GGA-PBEsol run on FeGeRh2 (space group I4/mmm, no. 139), (100) face, 4.0-Å-thick slab finished: electronic DOS in a window of about ±0.2 eV centered on the Fermi energy = 1.049 states/eV per atom, spin polarization around the Fermi energy = -44.94 %, maximum local spin moment = 3.213 μ_B
r²SCAN run on As2BaSc2 (space group I4/mmm, no. 139), (100) face, 6.6-Å-thick slab finished: electronic DOS in a window of about ±0.2 eV centered on the Fermi energy = 1.283 states/eV per atom
HSE run on Ni3In (space group P63/mmc) finished: electronic DOS in a window of about ±0.2 eV centered on the Fermi energy = 0.373 states/eV per atom, spin polarization around the Fermi energy = -31.45 %, maximum local spin moment = 0.621 μ_B
r²SCAN run on cesium hexabromouranate(IV) (space group Fm-3m, no. 225), (111) face, 6.4-Å-thick slab (remark: doubtful) finished: electronic DOS in a window of about ±0.2 eV centered on the Fermi energy = 0.539 states/eV per atom, spin polarization around the Fermi energy = 100 %
GGA-PBEsol run on CuLaPdSn2 (space group P21/m, no. 11) finished: electronic DOS in a window of about ±0.2 eV centered on the Fermi energy = 0.466 states/eV per atom
mBEEF run on Hf2FeIn (space group P4/mmm), (110) surface, 8.6 Å film finished: electronic DOS in a window of about ±0.2 eV centered on the Fermi energy = 0.839 states/eV per atom
BEEF-vdW run on AuMg3Zn2 (space group P4/mmm, no. 123), (110) face, 9.3-Å-thick slab (remark: doubtful) finished: electronic DOS in a window of about ±0.2 eV centered on the Fermi energy = 0.390 states/eV per atom
HSE run on Ga4PtRu3 (space group R-3m, no. 166), (10-10) face, 4.9-Å-thick slab finished: electronic DOS in a window of about ±0.2 eV centered on the Fermi energy = 0.465 states/eV per atom
r²SCAN run on GaLa6Sn2 (space group P-62m, no. 189), (10-10) face, 7.1-Å-thick slab finished: electronic DOS in a window of about ±0.2 eV centered on the Fermi energy = 1.342 states/eV per atom
HSE run on La3Al2Sn2 (space group Immm), (100) surface, 11.0 Å film finished: electronic DOS in a window of about ±0.2 eV centered on the Fermi energy = 0.748 states/eV per atom
OFR2 run on LaTiIr2Ga (space group I-4m2) finished: electronic DOS in a window of about ±0.2 eV centered on the Fermi energy = 0.807 states/eV per atom
vdW-DF-cx run on Ag5F4S (space group I4/m, no. 87) finished: electronic DOS in a window of about ±0.2 eV centered on the Fermi energy = 0.470 states/eV per atom
r²SCAN run on Z phase (CrNNb), (101) face, 8.3-Å-thick slab finished: electronic DOS in a window of about ±0.2 eV centered on the Fermi energy = 0.626 states/eV per atom
HSE12s run on B19 AuTi, (100) face, 13.8-Å-thick slab (remark: doubtful: the cells may be in different spin or electronic states, so their differences needn't come from the stated change) finished: electronic DOS in a window of about ±0.2 eV centered on the Fermi energy = 0.536 states/eV per atom, spin polarization around the Fermi energy = 4.78 %, maximum local spin moment = 1.636 μ_B
GGA-PBEsol run on Au3Rh2Zn4 (space group P-3m1, no. 164), (0001) face, 8.2-Å-thick slab finished: electronic DOS in a window of about ±0.2 eV centered on the Fermi energy = 0.457 states/eV per atom
r²SCAN run on Mg3MoN3 (space group Cmcm, no. 63), (001) face, 8.9-Å-thick slab finished: electronic DOS in a window of about ±0.2 eV centered on the Fermi energy = 0.248 states/eV per atom